Simulation summary

scheelite-type rubidium periodate by HSE => computed Eg 4.57 eV
cerium vanadium oxide CeV2O5 (#63) by HSE => computed Eg 0.71 eV
BaAu2F12 (P-43m) by HSE => computed Eg 3.58 eV
InSnF4 (P-1) by HSE => computed Eg 2.83 eV
SrBiO(AsO4) (#2) by HSE => computed Eg 4.58 eV
Ga2S3 (gallium(III) sulfide) (#8) by r2SCAN+rVV10 => computed Eg 1.96 eV; vs experimental value: Ga2S3 (Cc): band gap 3.2 eV
SrLa4Co2 (P-1) by r²SCAN => computed Eg 0.00 eV
intermetallic Ca13Ga14 (#12) by r²SCAN => computed Eg 0.00 eV
Tl2OsBr2Cl4 (#12) by HSE => computed Eg 1.35 eV
BaYAgSe3 (Cmcm) by GW (G0W0 from r2SCAN) => computed Eg 2.51 eV
C16H26N2O7 (P1) by r2SCAN+rVV10 => computed Eg 4.22 eV
CsK2Tl3F6 (C2/m) by HSE => computed Eg 4.33 eV
AlSb (F-43m) by GW (G0W0 from r2SCAN) => computed Eg 1.99 eV; vs experimental value: band gap 1.65 eV (indirect)
SrAsSe2F (P4/nmm) by HSE => computed Eg 0.51 eV
K2B2Se7 (#15) by HSE => computed Eg 2.70 eV
Sm(HSeO3)(SeO3)·2H2O (P212121) by HSE (remark: 4f levels left out) => computed Eg 6.00 eV